| Formula | Case | Method | Remark | Huang Rhys factor (charge +2, from the geometry of charge +1) | Effective phonon energy (charge +2, along the +2/+1 configuration coordinate) [meV] | Huang Rhys factor (charge +1, from the geometry of charge +2) | Effective phonon energy (charge +1, along the +2/+1 configuration coordinate) [meV] |
|---|---|---|---|---|---|---|---|
| low quartz (silicon(IV) oxide) | Si-site C next to an O vacancy defect (C<sub>Si</sub>–Vac<sub>O</sub>), net magnetization 0 μB (q = +2), 1 μB (q = +1), metastable geometry for q = +2 | hybrid DFT (HSE06) | one charge is never the lowest (negative U); one vibration describes it poorly; such values missed their lab check | 59 | 35 | 51 | 51 |